First-principles data

Crystal	Space group	System	Theory	Remark	Result
4H-silicon carbide	No. 186	substitutional F impurity at the C site paired with a substitutional Be impurity at the Si site, 4H polytype, charge 0, spin 1/2, on the hexagonal site of Si and the quasi-cubic site of C, about C1 symmetry, nucleus: Si with 3 C at 1.83 to 1.85 Å and 1 F at 1.85 Å, 3.45 Å from the atom with the most spin	r²SCAN on HSE06 geometries	this charge is never the stable one	spin-up minus spin-down electron count in the atom's Voronoi cell 0.036 electrons
ferroelectric orthorhombic hafnium oxide	-	substitutional Si impurity at the Hf site paired with a substitutional C impurity at the O site, charge -1, spin 1/2, on the O site with 4 Hf at a mean 2.18 Å, about C1 symmetry, nucleus: O with 4 Hf at 2.11 to 2.29 Å, 2.75 Å from the atom with the most spin	r²SCAN on HSE06 geometries	this charge is never the stable one; the electron may be partly the host's own	spin-up minus spin-down electron count in the atom's Voronoi cell 0.034 electrons
ordered Hf₀.₅Zr₀.₅O₂	No. 7	substitutional Si impurity at the Hf site paired with a substitutional Al impurity at the Zr site, polar orthorhombic phase, Hf and Zr in alternate (001) planes, charge 0, spin 1/2, about C1 symmetry, nucleus: Hf with 7 O at 2.09 to 2.25 Å, 3.66 Å from the atom with the most spin	r²SCAN on HSE06 geometries	a lower, rearranged state exists	spin-up minus spin-down electron count in the atom's Voronoi cell -0.001 electrons
zinc-blende Si₀.₅Ge₀.₅	-	substitutional Cd impurity at the Si site, an ordered alloy, charge -1, spin 1/2, about Cs symmetry, nucleus: Si with 4 Ge at 2.38 to 2.41 Å, 6.24 Å from the atom with the most spin	PBEsol on HSE06 geometries	sensitive to the k-mesh	spin-up minus spin-down electron count in the atom's Voronoi cell 0.019 electrons
hexagonal La2O3	P-3m1	Ni on La's site, charge 0, spin 3/2, about C3v symmetry, nucleus: La with 7 O at 2.34 to 2.74 Å, 3.34 Å from the atom with the most spin, mean of 3 alike	HSE06	-	spin-up minus spin-down electron count in the atom's Voronoi cell -0.002 electrons; d-projected spin magnetization within the atom's PAW sphere -0.002 electrons
zinc-blende GaAs	F-43m	Pd on Ga's site, charge 0, spin 3/2, about Td symmetry, nucleus: Ga with 4 As at 2.45 Å, 6.92 Å from the atom with the most spin, mean of 12 alike	r²SCAN on HSE06 geometries	the ground state is unsure	spin-up minus spin-down electron count in the atom's Voronoi cell 0.001 electrons
beta-Si3N4	P63/m	C on Si's site next to Ti on Si's site, charge -3, spin 1/2, about C1 symmetry, nucleus: Si with 4 N at 1.67 to 1.76 Å, 3.32 Å from the atom with the most spin	HSE06	-	spin-up minus spin-down electron count in the atom's Voronoi cell 0.005 electrons; PAW-sphere s spin population of the atom 0.002 electrons; site-projected net spin of p character (PAW sphere) 0.003 electrons
monoclinic ZrO2	P21/c	F on O's site next to interstitial F, charge -1, spin 1/2, on the O site with 3 Zr at a mean 2.09 Å, about C1 symmetry, nucleus: Zr with 6 O at 2.03 to 2.30 Å and 1 F at 2.34 Å, 3.42 Å from the atom with the most spin	HSE06	-	spin-up minus spin-down electron count in the atom's Voronoi cell 0.029 electrons; PAW-sphere s spin population of the atom 0.002 electrons; d-projected spin magnetization within the atom's PAW sphere 0.022 electrons